DFT results

GaAlIn2O6 in Cm, No. 8 / GGA-PBEsol / energy of mixing from InGaO3 and InAlO3 in the Cm structure: -6.853 meV/atom